DFT results

With PBEsol, we obtain for the band of the torsion of OH bonded to Si (mixed with the antisymmetric Ru-C stretch of C bonded to O and Ru; one mode per cell) at the reacting site after the step Ru(chd)(CO)3 → Ru(chd)(CO)2* + CO (chd = 1,3-cyclohexadiene) on α-cristobalite SiO2(101) with 4.9 single silanols per nm² (1.6 nm² cell) (remark: not checked against measurements; the product may have lower forms) a per-cell infrared absorption intensity for light polarized normal to the surface of 2.2 km/mol.